Simulation summary

amorphous InGaZnO4 (cooled at 270 K/ps), Zn atom (bonded to 5 O at 1.95 to 2.13 Å), defect-free, quenched sample 6 by HSE06 on r²SCAN geometries (remark: such values missed their lab check; a learned potential made the glass) => C_Q (e²qQ/h) of ⁶⁷Zn 26.8 MHz